First-principles data

Ir(acac)(CO)2 adsorbed on Ir(211) precovered with 7.7 NH per nm², 1.82 nm² cell, acac: acetylacetonate | rev-vdW-DF2 (remark: it may split as it lands) | shortest adsorbate-surface Ir-Ir bond length 2.64 Å | d_min(C–Ir), adsorbate C to surface Ir 2.00 Å | d_min(O–Ir), adsorbate O to surface Ir 2.11 Å | longest C-C bond length in the adsorbate 1.51 Å | d_max(C-O) within the adsorbate 1.35 Å | intra-adsorbate Ir–O bond length 2.19 Å
the gas-phase abstraction Cu(P(CH3)3)(acac) + O → Cu(CH3C(O)CHC(CH2)O)(P(CH3)3) + OH, acac: acetylacetonate | transition-state theory with Eckart tunneling on PBE0-D3(BJ)//ωB97X-D3(BJ) (remark: not checked against measurements; overstated, as the saddle lies below the reactants; the pair may be trapped as a complex) | log10 rate constant (cm3 molecule-1 s-1, 100 °C, high-P limit) -9.2 | log10 rate constant (cm3 molecule-1 s-1, 200 °C, high-P limit) -9.2 | log10 rate constant (cm3 molecule-1 s-1, 300 °C, high-P limit) -9.3 | log10 rate constant (cm3 molecule-1 s-1, 400 °C, high-P limit) -9.5
vitreous SnO2, one He atom, at one cell's bottleneck, in a ring of 5 Sn and 5 O atoms, centred 1.44 Å from the nearest atom of the undisturbed glass, closest contact He to O 1.98 Å | r2SCAN+rVV10 (remark: not checked against measurements; a learned potential made the glass) | activation energy for permeation, from the gas phase to the top of the easiest path through the glass 1.67 eV | bottleneck energy of the easiest diffusion path through the glass, relative to the most stable site 1.70 eV | zero-point vibrational energy correction to the permeation barrier height 0.08 eV
m-hafnium oxide, defect pair of a scandium-on-hafnium substitution and a tungsten-on-hafnium substitution (Sc_Hf–W_Hf), charge +2, spin 1/2, about C1 symmetry, nucleus: O with 1 W at 1.98 Å, 1 Hf at 2.10 Å and 1 Sc at 2.10 Å, 2.75 Å from the atom with the most spin | DD-PBE0 on HSE06 geometries | ¹⁷O isotropic hyperfine coupling constant -6.10 MHz | anisotropic part b of the ¹⁷O hyperfine interaction (A∥ = a_iso + 2b) -4.73 MHz | ¹⁷O CQ -3.03 MHz | spin density integrated over the atom's Voronoi cell 0.026 electrons
single HCl molecule + free-standing monolayer h-BN with an 16-atom, four-ring pyrene-shaped pore and 10 rim atoms each terminated by one H, upper-side physisorption minimum, relaxed defect with inequivalent faces (one labelled upper) | r2SCAN+rVV10 | height of its centre of mass above the sheet's mid-plane 0.65 Å | COM-to-defect-center distance projected onto the sheet plane 0.69 Å | angle between the line from the molecule's Cl to its H and the normal that points away from the sheet 118 degrees | q_Bader(molecule) 0.01 e | minimum molecule-to-sheet H–H distance 2.56 Å | minimum molecule–sheet distance d(Cl_mol–H_sheet) 2.96 Å
gaseous LaF3, name: lanthanum trifluoride | binary-encounter-Bethe (BEB) theory on G0W0 levels//ωB97X-D3(BJ) (remark: not checked against measurements) | total cross section for ionization by electron impact at 15 eV 0.464 Å² | total cross section for ionization by electron impact at 20 eV 2.06 Å² | total cross section for ionization by electron impact at 30 eV 4.45 Å² | total cross section for ionization by electron impact at 50 eV 7.19 Å² | total cross section for ionization by electron impact at 70 eV 8.29 Å² | total cross section for ionization by electron impact at 100 eV 8.71 Å²
amorphous In-Ga-O with In:Ga = 3:1, Ga atom (bonded to 6 O; 3.34 Å from the defect) at an O vacancy holding one H (charge +1; as H on metal; the missing O was bonded to 4 In; nearest metals In at 2.2 Å, In at 2.4 Å, In at 2.6 Å, In at 2.7 Å and Ga at 2.9 Å) | DFT-r2SCAN (remark: not checked against measurements; a learned potential made the glass; without the cell's charged background, about 0.2 eV higher per unit of positive charge; with the core hole its sign may differ) | initial-state Ga 1s binding energy relative to the average for gallium in the defect-free film 0.00 eV | initial-state Ga 1s core-level shift (CLS) from the same atom's binding energy in the pristine structure 0.14 eV
Nb5B6 (Cmmm), cell chosen so that a < b | DFT-r2SCAN (remark: not checked against measurements) | total Fermi surface area, summed over both spins 24.3 Å⁻² | average carrier speed at the Fermi level 6.56 ×10⁵ m/s | DOS at EF 0.269 states/(eV atom)
zirconium disilicide (ZrSi2) (Cmcm), diffusion of interstitial chlorine, Cl substitutional on a Si site by kick-out in the ground state, highest saddle of [100] migration, Cl coordinated by 2 Zr + 8 Si, host Si atoms off their lattice sites | DFT-r2SCAN | Bader charge on Cl -0.81 e | Cl Bader volume 18.8 Å^3
gaseous Mo(CH3O)Cp2Cl | ωB97X-D3(BJ) | net dipole moment 6.19 D
pentatitanium trisilicide (Ti5Si3) (P63/mcm), diffusion of interstitial chromium | PBEsol on r2SCAN geometries | magnetic moment of Cr at the transition state 0 μ_B
amorphous 2:1:3 indium-gallium-zinc oxide, Zn atom (bonded to 4 O; 3.08 Å from the defect) at interstitial H (charge -1; as a hydroxyl; nearest metals Ga at 2.3 Å, Zn at 2.6 Å, Ga at 2.6 Å, In at 2.8 Å and In at 2.8 Å) | DFT-r2SCAN (remark: such values missed their lab check; a learned potential made the glass; metals trap two of the electrons, and in HSE06 such forms are almost never as stable as charge +1; includes a lasting rearrangement of the glass; the sign means little, as η is near 1) | ⁶⁷Zn NMR quadrupolar coupling parameter C_Q 16.7 MHz | asymmetry parameter η of the electric field gradient tensor 0.98
interstitial H in amorphous In-Sn-Zn-O with an In:Sn:Zn atomic ratio of 1:1:1, structure 4, 150 atoms per cell, EF = EC, μ = ½E(H2) | HSE06 (relaxed in HSE06) (remark: a learned potential made the glass; the activation energy is too high, to judge by measurements on In-Ga-Zn oxides) | sum of the lowest formation energy and the long-range migration barrier, charge +1 -0.14 eV
isolated Ru adatom on strained Ag(111) (in-plane εxx = εyy = −1.5%) | RPBE (remark: not checked against measurements) | Ea for hopping along the fast-diffusion direction 0.011 eV
aqueous cleavage of the Hf-N bond of Hf(NH2)3-NHHf(NH2)3 (a cluster model of a nitrogen-rich nitride of Hf) by OH⁻, with 3 extra water molecules treated explicitly, 1 mol L⁻¹ etchant, via hydrolysis | r2SCAN-D4/SMD//B3LYP-D4 (remark: this method missed its lab check; the metal has fewer neighbors than in many solids, so may react far more easily than its film; the metal may hold too few waters; ωB97M-V's barriers on metals are below measured ones; forms with a further bridge, which can be much lower, were left out) | ΔG‡(25 °C, largest rise from reactants or any earlier minimum) 45.9 kJ mol⁻¹ | base-10 logarithm of the per-bond Eyring rate in s⁻¹ at 25 °C and an etchant concentration of 1 mol L⁻¹ 4.7
Janus monolayer of SnS-type SiGeSe2 with the SiSe half above and the GeSe half below, initialized with a polar distortion and relaxed | DFT-r2SCAN (remark: not checked against measurements; another form is lower than the polar one) | valence band edge Ev relative to the vacuum above the top surface -5.509 eV | energy of the conduction band bottom with the top-side vacuum level set to zero -3.834 eV
amorphous In-Ga-O with In:Ga = 1:1, O atom (bonded to 2 In and 1 Ga; 3.48 Å from the defect) at an O vacancy with one H 2.6 Å away (charge -1; as H on metal; the missing O was bonded to 2 In and 1 Ga; the metals nearest to the vacant site are Ga at 1.6 Å, In at 1.9 Å, In at 2.0 Å, Ga at 3.6 Å and In at 3.7 Å) | LAK on r2SCAN geometries (remark: such values missed their lab check; a learned potential made the glass; metals trap two of the electrons, and in HSE06 such forms are almost never as stable as charge +1) | ¹⁷O NMR quadrupolar coupling parameter C_Q 6.12 MHz
wurtzite-type AlN with zinc substituted on 8.33% and hafnium on 8.33% of the cation sites, (0001) film, εxx = εyy = -3%, single SQS cell (Al40Zn4Hf4N48), lowest unconstrained switching pathway found, 48 f.u. switched | HSE06 on r2SCAN+rVV10 geometries | calculated E_gap (at the transition state) 3.56 eV
amorphous In2O3, In atom (bonded to 6 O at 2.12 to 2.37 Å), defect-free, quenched sample 6 | LAK on r2SCAN geometries (remark: such values missed their lab check, which had only other elements; a learned potential made the glass; the sign means little, as η is near 1) | ¹¹⁵In quadrupole coupling C_Q (eQV_zz/h) -109 MHz
O interstitial near the amorphous HfO2/amorphous In3GaZn2O8 interface, in amorphous HfO2, 0.8 Å from interface 2, coordinated by 3 Hf and 1 Zn in charge state 0 and by 3 Hf and 1 Zn in charge state -2 | DFT-r2SCAN (remark: one site in one model; a metastable level in HSE06; the same calculation in HSE06 missed its lab check) | thermodynamic transition level ε(0/-1) relative to the valence band maximum of amorphous In3GaZn2O8 1.05 eV | thermodynamic transition level ε(-1/-2) relative to the valence band maximum of amorphous In3GaZn2O8 0.89 eV
amorphous In-Ga-Zn oxide (In:Ga:Zn = 3:1:1), O atom (neighbours Ga at 1.82 Å (which has 4 O), In at 2.08 Å (6 O), In at 2.13 Å (5 O)), defect-free, quenched sample 6, 1 eV broadening, energy scale calibrated to ZnO's measured peak | r2SCAN with a full core hole (remark: not checked against measurements; a learned potential made the glass) | O K-edge σ_abs at peak 1 of 4 1.16 Mb | O K-edge XANES peak height (absolute cross section, 2nd of 4 peaks) 0.75 Mb | σ_abs at the 3rd of 4 O K-edge peaks 0.77 Mb | cross section at the 4th of 4 maxima in the O K-edge XANES 0.58 Mb
interstitial H in amorphous In-Al-Zn-O with an In:Al:Zn atomic ratio of 3:1:2, structure 3, 154 atoms per cell, EF = EC, μ = ½E(H2) | HSE06 (relaxed in HSE06) (remark: a learned potential made the glass; the activation energy is too high, to judge by measurements on In-Ga-Zn oxides) | sum of the lowest formation energy and the long-range migration barrier, charge +1 0.31 eV
reaction Rh(EtCp)(cod)* → Rh(cod)* + (EtCp)* on Rh(111) precovered with 7.6 O per nm², 1.57 nm² cell, cod: 1,5-cyclooctadiene | harmonic transition-state theory on optB88-vdW//rev-vdW-DF2 (remark: the same calculation in rev-vdW-DF2 missed its lab check on clean surfaces' barriers; the layer has a lower arrangement that the search missed; the layer rearranges into a higher form than its reference, and a lower one may exist; the search may have missed a lower arrangement of the layer; any barrier to entering the layer is left out; the saddle is mainly another motion than the bond's breaking; may be too fast, as any rise to the separated fragments isn't counted) | log10(reaction probability per collision from the gas) at 300 °C, site blocking by the layer ignored -3.7
beta-silicon nitride (P63/m), defect pair of a carbon-on-silicon substitution and a titanium-on-silicon substitution (C_Si–Ti_Si), spin state with total moment 0 μB for defect charge 0 and 1 μB for defect charge -1, metastable form of the defect at charge -1 | DFT-r2SCAN (remark: this method missed its lab check) | charge-state transition level (1-/0) referenced to the VBM 3.12 eV | charge-state transition level (1-/0) under the CBM 1.87 eV